Relaxed structures from a DFT study of these cases:
- C on O's site with added H near the interface of amorphous HfO2 on amorphous InGaZnO4
- C on O's site near the interface of amorphous HfO2 on amorphous InGaZnO4

They can include metastable forms and reference structures, such as a clean host or a free molecule. Learned potentials proposed many of the starting structures, and made any amorphous part.

A periodic cell (CGa20HHf40In20O159Zn20, charge +5), relaxed in r2SCAN:
261
Lattice="11 0 0 0 11 0 0 0 26.3517" pbc="T T T"
O 7.827 1.018 0.082
O 6.026 8.327 0.224
O 5.22 0.001 0.388
O 4.212 5.683 0.431
O 10.261 7.418 0.369
O 0.865 5.982 0.64
O 3.37 8.22 0.763
In 9.636 2.277 0.918
C 10.698 6.343 0.948
Zn 5.109 1.924 0.996
Ga 1.343 4.15 1.028
H 7.134 3.064 1.281
O 0.784 9.846 1.647
O 7.679 9.757 1.634
O 7.488 5.536 1.666
O 0.759 2.434 1.771
Zn 6.954 7.509 1.836
In 9.709 9.254 1.776
In 1.936 0.738 1.897
In 4.779 9.562 1.858
O 6.637 2.739 2.05
Zn 7.372 0.656 2.12
In 3.5 6.503 2.193
O 3.706 1.925 2.342
Ga 9.394 5.691 2.403
O 9.578 3.798 2.59
O 8.743 7.534 2.622
O 9.155 1.133 2.798
O 1.954 4.63 2.785
O 5.196 7.777 2.885
O 3.06 10.252 2.968
Zn 6.472 4.581 3.065
O 1.769 7.363 3.072
O 5.861 10.98 3.204
Zn 3.668 3.568 3.317
O 4.675 5.19 3.473
Ga 1.438 9.142 3.464
In 0.441 3.039 3.761
Zn 4.113 0.727 3.939
Zn 8.464 2.75 3.923
O 10.419 9.329 3.859
O 10.376 6.014 4.085
O 1.149 0.973 4.162
Ga 1.206 5.893 4.202
In 10.012 0.278 4.632
O 7.426 6.004 4.604
In 8.978 7.625 4.71
O 6.862 3.339 4.82
In 5.56 7.087 4.815
Ga 6.586 10.364 4.8
O 3.857 2.636 5.141
O 7.047 8.65 5.065
O 9.997 2.513 5.196
O 2.72 6.323 5.294
O 1.892 9.281 5.306
O 7.97 0.454 5.395
O 1.209 4.139 5.365
O 5.04 0.091 5.674
Zn 5.571 2.169 5.885
Ga 7.062 4.798 5.954
In 1.729 0.356 6.128
In 3.287 4.45 6.104
Ga 2.638 7.887 6.269
O 5.33 5.479 6.353
O 4.493 8.217 6.53
O 10.759 10.725 6.54
O 9.63 7.614 6.683
Ga 10.778 3.277 6.763
Zn 0.05 8.848 7.103
Ga 8.008 1.008 7.17
Ga 4.619 10.016 7.165
O 8.125 4.903 7.425
O 1.02 1.959 7.487
O 6.568 2.143 7.511
O 10.837 4.865 7.721
O 1.589 7.619 7.718
O 2.91 10.505 7.651
O 9.329 2.286 7.763
Ga 9.478 6.158 7.77
Zn 5.389 6.861 7.796
O 2.905 4.447 8.11
O 5.886 10.391 8.361
O 8.603 10.754 8.357
Zn 1.429 5.792 8.471
O 7.132 7.242 8.588
In 10.519 0.688 8.667
Zn 2.166 2.703 8.842
In 7.837 3.403 8.926
O 0.378 9.693 8.933
In 7.504 9.192 9.11
Zn 5.606 1.192 9.222
O 4.108 2.5 9.338
Ga 2.235 9.838 9.341
O 4.481 6.278 9.385
O 10.129 6.81 9.474
Ga 4.336 4.372 9.611
O 3.696 8.838 9.873
O 6.222 4.439 10.066
O 7.189 1.846 10.22
Ga 10.739 8.489 10.216
O 2.045 5.771 10.337
O 2.043 0.312 10.362
In 6.39 6.612 10.539
O 8.912 4.008 10.626
Ga 3.174 7.185 10.627
O 10.07 1.206 10.657
O 1.54 2.825 10.695
O 9.109 9.223 10.707
Ga 9.618 5.69 10.877
O 6.421 8.804 10.919
O 5.045 0.508 11.027
O 1.384 8.277 11.061
Ga 4.831 9.733 11.124
In 8.249 0.466 11.342
In 3.376 1.714 11.286
Zn 0.622 0.502 11.638
O 3.768 4.043 11.56
Ga 1.742 4.417 11.563
Zn 6.865 3.292 11.676
O 8.184 6.503 11.663
O 4.629 6.793 11.929
O 10.939 5.009 11.957
In 9.836 3.077 12.328
In 8.655 8.504 12.699
O 0.052 9.921 12.658
Ga 4.554 5.167 12.771
O 4.178 9.332 12.776
O 7.975 2.109 12.883
Ga 1.043 8.376 12.967
O 2.88 1.085 13.242
O 10.992 1.636 13.242
O 6.263 4.493 13.167
O 8.035 10.513 13.159
O 10.428 7.386 13.288
O 1.6 4.001 13.449
O 1.996 6.736 13.37
Zn 5.53 8.153 13.399
Zn 7.833 5.783 13.647
O 7.237 7.599 13.86
O 9.419 4.546 14.005
Hf 0.27 5.651 14.049
Zn 3.355 10.366 14.12
Zn 10.427 10.847 14.132
Hf 1.664 2.22 14.352
O 4.229 5.438 14.582
Hf 7.597 1.003 14.678
O 1.9 8.901 14.685
O 5.85 2.305 15.084
Hf 3.021 7.107 15.141
O 4.754 8.141 15.24
Hf 5.696 4.265 15.336
O 9.152 10.992 15.55
O 0.86 0.38 15.552
O 6.178 10.885 15.675
O 8.663 2.435 15.79
O 3.114 2.678 15.784
O 0.385 2.901 15.833
O 7.335 5.297 15.787
O 1.71 5.616 15.776
O 10.273 6.058 15.863
O 3.518 10.688 16.05
Hf 9.194 4.369 16.184
Hf 4.643 1.285 16.448
Hf 5.846 9.098 16.61
Hf 1.43 9.742 16.641
Hf 10.273 1.327 16.682
O 7.634 8.385 16.671
O 2.506 7.833 17.041
O 10.908 8.323 17.055
O 5.419 4.296 17.309
Hf 0.672 6.443 17.345
Hf 1.865 3.397 17.351
O 10.89 4.3 17.641
O 5.203 7.4 17.832
Hf 9.1 8.955 17.887
O 10.522 10.655 17.876
O 5.925 1.444 18.006
Hf 6.736 6.045 18.041
O 8.336 4.649 18.061
O 3.551 2.299 18.229
O 2.322 10.196 18.345
O 1.136 1.849 18.351
O 9.466 2.054 18.425
O 2.155 5.166 18.483
O 5.197 9.885 18.495
O 8.031 10.522 18.606
O 8.15 7.328 18.942
Hf 3.688 8.44 18.905
Hf 5.313 3.171 19.063
O 10.616 6.134 19.216
Hf 9.81 3.914 19.335
Hf 2.612 0.875 19.538
O 1.785 7.728 19.532
Hf 6.352 0.189 19.698
Hf 9.656 0.462 19.687
O 5.924 5.249 19.66
O 10.041 8.959 19.938
O 6.948 2.483 20.109
O 4.629 1.244 20.33
Hf 1.379 5.743 20.264
O 3.063 9.903 20.544
O 0.508 0.206 20.624
O 0.535 3.963 20.613
Hf 9.279 7.07 20.592
O 4.341 7.542 20.634
O 4.196 3.778 20.683
Hf 1.013 9.094 20.779
O 9.613 2.304 20.93
O 8.842 5.003 20.864
O 8.155 0.064 21.028
O 2.334 1.97 21.287
Hf 4.673 5.585 21.422
O 5.979 9.873 21.454
O 0.207 7.139 21.559
Hf 7.64 3.495 21.674
Hf 0.454 2.254 21.833
O 2.576 5.884 21.873
O 7.931 7.77 21.964
Hf 4.187 2.283 22.222
O 6.553 5.199 22.234
Hf 4.149 9.234 22.179
O 2.107 8.684 22.486
Hf 7.711 9.945 22.601
O 4.073 0.178 22.821
O 6.252 2.363 22.827
O 4.228 4.262 23.123
O 9.721 9.258 23.103
O 5.083 7.555 23.244
Hf 1.581 6.939 23.296
O 0.749 0.895 23.441
O 8.651 3.273 23.417
Hf 6.913 6.755 23.437
O 0.46 3.429 23.531
O 8.634 0.505 23.793
O 10.869 6.24 24.137
O 3.3 2.126 24.195
O 6.271 0.037 24.392
O 7.564 8.592 24.387
Hf 10.401 10.762 24.382
Hf 9.893 4.433 24.528
Hf 7.348 2.021 24.61
O 2.934 6.333 24.61
O 8.478 6.084 24.687
Hf 9.651 7.894 24.693
O 0.578 8.872 24.718
O 3.748 9.299 24.715
Hf 4.204 0.268 24.827
Hf 1.338 2.199 25.028
O 5.826 5.751 24.973
Hf 4.173 4.27 25.109
Hf 4.46 7.374 25.469
O 5.553 2.797 25.615
O 10.787 1.09 25.877
O 8.375 3.523 25.873
O 9.322 9.613 25.905
O 10.982 3.684 26.041
Hf 7.209 9.991 25.973
O 2.42 0.442 26.092
O 2.558 3.535 26.158
Zn 7.227 5.119 26.178
In 1.886 9.311 26.207

A periodic cell (CGa20HHf40In20O159Zn20, charge +6, net moment 1 μB), relaxed in r2SCAN:
261
Lattice="11 0 0 0 11 0 0 0 26.3517" pbc="T T T"
O 7.847 0.993 0.097
O 6.039 8.333 0.167
O 4.342 5.683 0.323
O 5.237 0.003 0.361
O 1.199 6.209 0.371
O 10.328 7.419 0.429
O 3.394 8.233 0.703
Zn 5.037 1.909 0.95
C 0.067 6.464 0.876
In 9.644 2.348 0.97
Ga 1.362 4.3 0.978
H 7.109 2.953 1.151
O 7.287 5.581 1.665
O 7.689 9.661 1.654
O 0.772 9.907 1.683
O 10.653 5.684 1.815
Zn 6.965 7.631 1.844
In 9.742 9.23 1.788
In 4.734 9.6 1.814
In 1.863 0.852 1.906
O 0.737 2.634 1.862
O 6.617 2.671 1.943
In 3.595 6.516 2.014
Zn 7.391 0.599 2.088
O 3.695 1.95 2.347
O 2.258 4.831 2.571
Ga 8.868 5.572 2.704
O 8.813 7.481 2.712
O 9.146 1.099 2.848
O 9.374 3.77 2.803
O 5.174 7.817 2.829
Zn 6.298 4.354 2.912
O 3.031 10.314 2.92
O 1.728 7.458 3.022
O 5.859 10.971 3.175
Zn 3.641 3.59 3.328
O 4.73 5.235 3.477
Ga 1.452 9.241 3.489
Zn 4.093 0.724 3.911
In 0.318 3.099 3.861
O 10.389 9.326 3.917
Zn 8.362 2.571 4.031
Ga 1.655 5.965 4.04
O 1.082 1.043 4.177
O 8.074 5.811 4.524
In 10.003 0.278 4.724
O 6.756 3.317 4.755
In 5.286 7.083 4.767
In 8.844 7.862 4.783
Ga 6.521 10.346 4.784
O 6.875 8.572 5.029
O 1.224 4.537 5.07
O 3.778 2.71 5.162
O 3.091 6.503 5.213
O 9.939 2.549 5.325
O 1.996 9.362 5.294
O 7.931 0.343 5.478
O 4.997 0.121 5.646
Ga 7.213 4.783 5.805
Zn 5.5 2.19 5.902
In 3.386 4.549 6.104
In 1.766 0.439 6.152
O 5.546 5.569 6.248
Ga 2.696 7.988 6.319
O 10.836 10.698 6.572
O 9.63 7.574 6.655
O 4.538 8.266 6.657
Ga 10.442 3.18 7.023
Zn 0.038 8.818 7.12
Ga 4.669 10.072 7.189
Ga 7.772 0.751 7.327
O 8.126 4.766 7.377
O 0.909 2.002 7.528
O 6.481 2.109 7.534
O 1.538 7.545 7.606
O 10.723 4.853 7.716
O 2.963 10.561 7.694
Ga 9.297 6.185 7.83
Zn 5.562 6.848 7.778
O 9.165 2.116 7.899
O 2.879 4.516 8.052
O 6.137 10.463 8.168
O 8.729 10.562 8.333
Zn 1.319 5.774 8.447
O 7.371 7.104 8.584
In 10.534 0.611 8.722
Zn 2.108 2.794 8.799
In 7.738 3.357 8.949
O 0.417 9.607 8.952
Zn 5.534 1.232 9.208
In 7.606 9.094 9.153
O 4.038 2.552 9.315
O 4.568 6.292 9.337
Ga 2.253 9.874 9.346
O 10.19 6.764 9.479
Ga 4.302 4.405 9.629
O 3.681 8.827 9.847
O 6.196 4.401 10.104
O 7.126 1.785 10.263
O 2.108 5.735 10.276
Ga 10.785 8.425 10.253
O 1.919 0.321 10.356
O 8.902 3.963 10.614
In 6.416 6.549 10.577
Ga 3.188 7.174 10.608
O 10.037 1.152 10.7
O 1.498 2.86 10.656
O 6.392 8.745 10.818
O 9.15 9.15 10.753
O 4.888 0.445 10.865
Ga 9.624 5.64 10.869
O 1.42 8.225 11.124
Ga 4.827 9.682 11.114
In 3.283 1.711 11.243
In 8.219 0.439 11.393
O 3.755 4.039 11.568
Ga 1.75 4.426 11.556
Zn 0.559 0.394 11.694
Zn 6.867 3.258 11.719
O 8.213 6.473 11.668
O 10.954 4.984 11.948
O 4.63 6.775 11.91
In 9.866 3.026 12.302
O 10.984 9.824 12.718
Ga 4.546 5.16 12.78
In 8.755 8.489 12.767
O 4.27 9.333 12.795
O 7.993 2.079 12.904
Ga 1.063 8.313 13.012
O 2.879 1.035 13.205
O 6.268 4.49 13.16
O 7.993 10.466 13.188
O 0.003 1.582 13.252
O 10.464 7.313 13.332
O 1.613 3.95 13.433
O 2.029 6.673 13.392
Zn 5.595 8.15 13.433
Zn 7.876 5.748 13.643
O 7.29 7.568 13.858
O 9.444 4.495 14.001
Hf 0.3 5.578 14.066
Zn 3.383 10.341 14.12
Zn 10.465 10.817 14.195
Hf 1.69 2.178 14.346
O 4.248 5.41 14.592
Hf 7.623 0.971 14.71
O 1.939 8.872 14.676
O 5.88 2.277 15.084
Hf 3.048 7.067 15.158
O 4.778 8.107 15.246
Hf 5.724 4.238 15.325
O 0.895 0.355 15.56
O 9.175 10.959 15.591
O 6.2 10.861 15.691
O 8.695 2.403 15.815
O 3.145 2.648 15.76
O 0.413 2.885 15.813
O 7.362 5.277 15.777
O 1.739 5.56 15.793
O 10.296 6.022 15.862
O 3.547 10.656 16.048
Hf 9.21 4.339 16.185
Hf 4.664 1.262 16.448
Hf 5.852 9.079 16.623
Hf 10.317 1.317 16.711
O 7.634 8.346 16.678
Hf 1.457 9.713 16.651
O 2.514 7.807 17.041
O 10.922 8.303 17.037
Hf 1.896 3.391 17.323
O 5.437 4.291 17.29
Hf 0.683 6.421 17.337
O 10.905 4.262 17.64
O 5.21 7.388 17.84
Hf 9.117 8.945 17.873
O 10.556 10.633 17.887
O 5.957 1.434 17.997
Hf 6.77 6.049 18.011
O 8.351 4.632 18.059
O 3.576 2.286 18.209
O 1.162 1.822 18.303
O 2.353 10.177 18.345
O 9.493 2.028 18.45
O 2.178 5.152 18.467
O 5.214 9.877 18.502
O 8.053 10.501 18.608
O 8.182 7.315 18.932
Hf 3.71 8.428 18.918
Hf 5.346 3.165 19.036
O 10.64 6.121 19.198
Hf 9.824 3.897 19.335
Hf 2.627 0.868 19.524
O 1.812 7.72 19.542
O 5.95 5.248 19.627
Hf 6.375 0.184 19.694
Hf 9.682 0.432 19.698
O 10.072 8.953 19.934
O 6.968 2.483 20.108
Hf 1.403 5.719 20.238
O 4.646 1.235 20.311
O 0.532 0.204 20.631
O 4.209 3.77 20.633
O 0.555 3.943 20.597
Hf 9.312 7.058 20.578
O 4.373 7.546 20.646
O 3.07 9.9 20.556
Hf 1.036 9.081 20.792
O 8.877 4.996 20.869
O 8.178 0.067 21.029
O 9.622 2.302 20.957
O 2.35 1.967 21.273
Hf 4.715 5.567 21.368
O 6.003 9.881 21.454
O 0.234 7.116 21.55
Hf 7.676 3.477 21.675
Hf 0.472 2.252 21.835
O 2.61 5.851 21.834
O 7.987 7.797 21.947
Hf 4.209 2.286 22.183
O 6.592 5.21 22.191
Hf 4.174 9.252 22.182
O 2.132 8.653 22.502
Hf 7.739 9.95 22.598
O 4.095 0.201 22.804
O 6.283 2.353 22.822
O 4.276 4.253 23.061
O 9.767 9.293 23.124
Hf 1.624 6.889 23.253
O 5.16 7.618 23.254
Hf 6.971 6.756 23.399
O 0.752 0.92 23.467
O 8.65 3.29 23.455
O 0.468 3.459 23.527
O 8.647 0.511 23.816
O 10.9 6.268 24.138
O 3.297 2.155 24.161
O 6.287 0.03 24.378
O 7.616 8.601 24.374
Hf 10.417 10.8 24.433
Hf 9.905 4.469 24.527
O 3.021 6.295 24.532
Hf 7.356 2.018 24.613
O 8.512 6.111 24.7
Hf 9.698 7.928 24.694
O 3.76 9.334 24.686
Hf 4.221 0.303 24.802
O 0.581 8.95 24.772
O 5.875 5.735 24.873
Hf 1.359 2.253 25.023
Hf 4.19 4.28 25.044
Hf 4.516 7.397 25.372
O 5.543 2.762 25.577
O 10.814 1.162 25.93
O 8.373 3.539 25.928
O 9.33 9.61 25.941
Hf 7.223 9.982 25.947
O 2.443 0.5 26.113
O 2.574 3.571 26.134
O 10.994 3.782 26.056
Zn 7.213 5.144 26.147
In 1.914 9.378 26.224

A periodic cell (CGa20HHf40In20O159Zn20, charge +7), relaxed in HSE06:
261
Lattice="11 0 0 0 11 0 0 0 26.3517" pbc="T T T"
O 7.852 1.014 0.138
O 6.021 8.371 0.196
O 4.344 5.702 0.333
O 5.214 0.03 0.401
O 1.17 6.194 0.402
O 10.315 7.405 0.468
O 3.377 8.235 0.739
C 0.061 6.469 0.929
Zn 5.041 1.932 0.966
In 9.644 2.361 0.976
Ga 1.379 4.299 0.977
H 7.104 2.949 1.202
O 7.296 5.592 1.679
O 7.701 9.667 1.664
O 0.757 9.915 1.718
Zn 6.957 7.642 1.849
In 9.735 9.217 1.797
In 4.729 9.598 1.806
In 1.873 0.859 1.901
O 0.751 2.63 1.898
O 10.676 5.735 1.91
O 6.608 2.684 1.993
In 3.618 6.526 2.019
Zn 7.395 0.596 2.105
O 3.689 1.959 2.379
O 2.291 4.849 2.547
Ga 8.871 5.585 2.718
O 8.793 7.49 2.738
O 9.384 3.785 2.814
O 9.138 1.126 2.884
Zn 6.317 4.388 2.942
O 5.161 7.835 2.855
O 3.022 10.325 2.909
O 1.736 7.471 3.047
O 5.862 10.946 3.185
Zn 3.648 3.609 3.337
O 4.736 5.261 3.486
Ga 1.446 9.254 3.476
Zn 4.108 0.709 3.882
In 0.299 3.075 3.874
O 10.335 9.337 3.928
Zn 8.357 2.606 4.043
Ga 1.666 5.953 4
O 1.081 1.041 4.242
O 8.072 5.817 4.542
In 9.961 0.276 4.727
O 6.771 3.358 4.796
In 5.262 7.097 4.777
In 8.804 7.87 4.789
Ga 6.496 10.35 4.803
O 1.218 4.535 5.011
O 6.848 8.577 5.046
O 3.806 2.804 5.182
O 3.074 6.5 5.212
O 9.937 2.528 5.335
O 1.964 9.37 5.282
O 7.896 0.342 5.497
O 4.961 0.148 5.636
Ga 7.208 4.825 5.846
Zn 5.502 2.227 5.912
In 3.371 4.588 6.116
In 1.676 0.38 6.189
O 5.534 5.609 6.253
Ga 2.657 7.993 6.299
O 9.609 7.528 6.633
O 4.486 8.295 6.633
O 10.76 10.666 6.567
Ga 10.437 3.108 7.043
Zn 10.986 8.791 7.127
Ga 4.626 10.095 7.18
Ga 7.722 0.747 7.346
O 8.115 4.798 7.422
O 6.468 2.13 7.548
O 1.488 7.509 7.549
O 0.885 1.937 7.552
O 10.767 4.789 7.669
O 2.916 10.554 7.686
Ga 9.405 6.109 7.782
Zn 5.481 6.884 7.805
O 9.135 2.103 7.92
O 2.845 4.494 8.03
O 6.087 10.493 8.153
O 8.674 10.542 8.325
Zn 1.34 5.76 8.455
O 7.223 7.172 8.625
In 10.469 0.562 8.745
Zn 2.087 2.783 8.807
O 0.396 9.579 8.94
In 7.722 3.356 8.979
Zn 5.497 1.25 9.229
In 7.556 9.112 9.192
O 4.013 2.575 9.338
O 4.499 6.272 9.352
Ga 2.218 9.877 9.372
O 10.153 6.71 9.458
Ga 4.292 4.404 9.687
O 3.639 8.826 9.863
O 6.184 4.425 10.114
Ga 10.76 8.384 10.236
O 1.866 0.331 10.349
O 7.081 1.8 10.278
O 2.062 5.74 10.294
In 6.378 6.584 10.579
Ga 3.157 7.167 10.63
O 9.988 1.107 10.686
O 1.488 2.871 10.662
O 8.874 3.94 10.653
O 9.139 9.092 10.736
O 4.812 0.448 10.856
Ga 9.571 5.631 10.884
O 6.359 8.789 10.854
O 1.381 8.229 11.12
Ga 4.782 9.692 11.132
In 3.232 1.713 11.253
In 8.177 0.513 11.437
O 3.727 4.063 11.595
Ga 1.709 4.431 11.573
Zn 0.509 0.41 11.702
Zn 6.85 3.317 11.738
O 8.165 6.466 11.668
O 4.606 6.787 11.908
O 10.912 4.998 11.961
In 9.819 3.085 12.404
O 10.95 9.835 12.727
Ga 4.519 5.188 12.803
In 8.747 8.523 12.755
O 4.241 9.351 12.813
O 7.956 2.118 12.93
Ga 1.029 8.328 13.015
O 2.83 1.058 13.206
O 6.236 4.523 13.193
O 7.968 10.499 13.185
O 10.967 1.611 13.256
O 10.434 7.333 13.334
O 1.564 3.967 13.447
O 2.006 6.699 13.389
Zn 5.593 8.207 13.462
Zn 7.841 5.798 13.677
O 7.295 7.626 13.853
O 9.418 4.528 14.029
Hf 0.279 5.617 14.08
Zn 3.344 10.366 14.126
Zn 10.447 10.834 14.206
Hf 1.658 2.195 14.367
O 4.223 5.431 14.612
Hf 7.585 0.988 14.735
O 1.908 8.887 14.683
O 5.847 2.293 15.114
Hf 3.031 7.102 15.159
Hf 5.697 4.255 15.348
O 4.771 8.127 15.266
O 0.858 0.363 15.571
O 9.14 10.981 15.59
O 6.168 10.873 15.71
O 8.669 2.42 15.824
O 3.108 2.652 15.782
O 0.391 2.877 15.845
O 7.337 5.291 15.805
O 1.71 5.614 15.778
O 10.273 6.033 15.88
O 3.501 10.686 16.053
Hf 9.189 4.354 16.209
Hf 4.637 1.268 16.473
Hf 5.859 9.079 16.648
Hf 10.277 1.316 16.716
O 7.639 8.358 16.707
Hf 1.453 9.727 16.665
O 2.511 7.829 17.049
O 10.921 8.311 17.061
O 5.43 4.295 17.314
Hf 0.671 6.426 17.341
Hf 1.869 3.373 17.356
O 10.892 4.273 17.649
O 5.212 7.395 17.855
Hf 9.118 8.941 17.905
O 10.537 10.64 17.897
O 5.944 1.433 18.02
Hf 6.759 6.043 18.036
O 8.344 4.638 18.081
O 3.566 2.275 18.222
O 1.15 1.831 18.365
O 2.349 10.18 18.362
O 9.48 2.034 18.459
O 2.159 5.152 18.463
O 5.207 9.879 18.513
O 8.054 10.501 18.639
Hf 3.702 8.432 18.926
O 8.175 7.311 18.958
Hf 5.337 3.156 19.054
O 10.637 6.117 19.216
Hf 9.824 3.896 19.35
Hf 2.62 0.862 19.55
O 5.936 5.235 19.648
O 1.815 7.714 19.557
Hf 6.376 0.188 19.706
Hf 9.687 0.442 19.709
O 10.075 8.94 19.955
O 6.952 2.479 20.14
Hf 1.4 5.718 20.239
O 4.635 1.224 20.333
O 0.551 3.946 20.614
Hf 9.313 7.045 20.588
O 3.061 9.888 20.566
O 0.53 0.195 20.656
O 4.209 3.752 20.654
O 4.373 7.545 20.665
Hf 1.036 9.071 20.811
O 8.874 4.987 20.884
O 8.191 0.073 21.048
O 9.629 2.304 20.963
O 2.347 1.958 21.306
Hf 4.713 5.55 21.376
O 6.021 9.878 21.469
O 0.243 7.107 21.563
Hf 7.667 3.482 21.696
O 2.611 5.832 21.833
Hf 0.471 2.26 21.851
O 8.011 7.798 21.98
Hf 4.209 2.269 22.2
O 6.587 5.225 22.211
Hf 4.187 9.238 22.163
O 2.14 8.634 22.522
Hf 7.77 9.931 22.592
O 4.099 0.176 22.828
O 6.285 2.361 22.853
O 4.276 4.242 23.074
Hf 1.633 6.865 23.248
O 9.78 9.3 23.156
O 5.166 7.657 23.295
Hf 6.968 6.769 23.421
O 0.726 0.936 23.498
O 8.649 3.294 23.475
O 0.467 3.467 23.553
O 8.615 0.484 23.868
O 3.302 2.136 24.19
O 10.905 6.278 24.156
O 6.256 0.074 24.444
O 7.616 8.613 24.397
Hf 9.905 4.475 24.546
O 3.03 6.292 24.543
Hf 10.404 10.807 24.472
Hf 7.342 2.029 24.634
O 8.517 6.118 24.709
Hf 9.704 7.931 24.713
Hf 4.205 0.288 24.821
O 0.561 8.982 24.832
O 3.72 9.334 24.758
O 5.874 5.761 24.892
Hf 1.357 2.256 25.033
Hf 4.191 4.303 25.05
Hf 4.508 7.414 25.386
O 5.566 2.828 25.62
O 8.39 3.548 25.947
O 10.813 1.177 25.963
O 9.325 9.607 25.971
Hf 7.229 10.007 25.959
O 2.581 3.57 26.142
O 10.993 3.788 26.09
O 2.425 0.501 26.154
Zn 7.208 5.132 26.157
In 1.919 9.384 26.246
